CoNi₃ (I4/mmm, #139) was studied in r²SCAN, where its second-order elastic constant C11 equals 283 GPa, its second-order elastic constant C12 equals 188 GPa, its second-order elastic constant C13 equals 184 GPa, its second-order elastic constant C33 equals 304 GPa, its second-order elastic constant C44 equals 146 GPa and its second-order elastic constant C66 equals 163 GPa. Within r2SCAN+rVV10, YScC (P21/m) is found to have a second-order elastic constant C11 of 177 GPa, a second-order elastic constant C12 of 50.5 GPa, a second-order elastic constant C13 of 22.0 GPa, a second-order elastic constant C22 of 177 GPa, a second-order elastic constant C23 of 17.9 GPa and a second-order elastic constant C33 of 123 GPa. MgHfCu₂ (Fm3̄m, #225) was studied in r²SCAN, where its second-order elastic constant C11 equals 167 GPa, its second-order elastic constant C12 equals 90.9 GPa and its second-order elastic constant C44 equals 78.9 GPa. Within r²SCAN, Re₂SbO₆ (C2/c, #15) is found to have a second-order elastic constant C46 of -12.1 GPa. Within r2SCAN+rVV10, RbPaTe₃ (P6₃/mmc, #194) (remark: elastically unstable) is found to have a second-order elastic constant C11 of 30.5 GPa, a second-order elastic constant C12 of 12.6 GPa, a second-order elastic constant C13 of 6.4 GPa, a second-order elastic constant C33 of 43.9 GPa and a second-order elastic constant C44 of -3.4 GPa. La₂RhAu₂ (C2/m, #12) was studied in r²SCAN, where its second-order elastic constant C11 equals 85.2 GPa, its second-order elastic constant C12 equals 58.0 GPa, its second-order elastic constant C13 equals 64.2 GPa, its second-order elastic constant C22 equals 110 GPa, its second-order elastic constant C23 equals 64.5 GPa and its second-order elastic constant C33 equals 96.3 GPa. Within r²SCAN, Ca6SeS5 (C2/m) is found to have a second-order elastic constant C46 of 9.2 GPa. Fe₂CoPd₃ (Cmmm, #65) was studied in r²SCAN, where its second-order elastic constant C44 equals 73.9 GPa, its second-order elastic constant C55 equals 95.8 GPa and its second-order elastic constant C66 equals 128 GPa. Rh₂Zn₆Ga (C2/m, #12) was studied in r²SCAN, where its second-order elastic constant C11 equals 179 GPa, its second-order elastic constant C12 equals 97.5 GPa, its second-order elastic constant C13 equals 109 GPa, its second-order elastic constant C22 equals 184 GPa, its second-order elastic constant C23 equals 136 GPa and its second-order elastic constant C33 equals 169 GPa. Within r2SCAN+U+rVV10, NiS₂O₆ (R3, #146) is found to have a second-order elastic constant C11 of 96.8 GPa, a second-order elastic constant C12 of 18.6 GPa, a second-order elastic constant C13 of 1.4 GPa, a second-order elastic constant C33 of 42.5 GPa, a second-order elastic constant C44 of 6.5 GPa and a second-order elastic constant C14 of -0.8 GPa. Within r²SCAN, SrVF₇ (P2₁/m, #11) is found to have a second-order elastic constant C46 of -2.5 GPa. LaCu₃Zn₂ (Cmmm, #65) was studied in r²SCAN, where its second-order elastic constant C11 equals 137 GPa, its second-order elastic constant C12 equals 66.6 GPa, its second-order elastic constant C13 equals 74.6 GPa, its second-order elastic constant C22 equals 138 GPa, its second-order elastic constant C23 equals 87.1 GPa and its second-order elastic constant C33 equals 143 GPa.